Simulation summary

MACE-MPA-0 (machine-learned potential) run on RuIr3O8 [R-3], +3% equibiaxial strain in (11-20) finished: energy difference ΔE with respect to the unstrained lattice = 24.12 meV atom⁻¹, average in-plane normal stress (+ tensile, − compressive) = 12.19 GPa
PBE+U run on AgCoTi2F11 [C2/m] finished: unit cell dimension a = 9.030 Å, b-axis length = 6.730 Å, c lattice constant = 7.467 Å, β (conventional cell) = 115.1 degrees
r2SCAN+D3(BJ) run on In2Ga6Te3Se5 [P3m1] finished: unit cell dimension a = 3.944 Å, c lattice constant = 33.20 Å, density = 5.291 g/cm3, average nearest-neighbor distance ⟨d_NN⟩ = 2.532 Å, shortest In–neighbor distance in the first coordination shell = 2.625 Å, maximum first-shell bond length around indium = 2.781 Å
GFN1-xTB (tight binding) run on TiMoSSe3 [P3m1], -1% equibiaxial strain in (0001) (remark: doubtful: it relaxed to a cell whose proportions differ from the given one's by over 8%) finished: volume = 19 A^3/atom
rVV10 run on PbSeO3 [P21/m], -0.8% biaxial strain in the (001) plane (remark: without LO-TO splitting) finished: highest optical phonon frequency at Γ = 727 cm-1
HSE03 run on CoMgAl4O8 [F-43m] finished: largest atomic spin magnetic moment = 2.676 μB
DFT (PBEsol) run on Ce2HfO6 [Immm], +3% strain along the [100] axis, no transverse cell relaxation finished: average nearest-neighbor distance ⟨d_NN⟩ = 2.235 Å, shortest O–neighbor distance in the first coordination shell = 2.184 Å, maximum first-shell bond length around oxygen = 2.820 Å
DFT (PBEsol) run on CdZn3S3Se [P3m1] finished: formation energy per atom = -0.7 eV atom⁻¹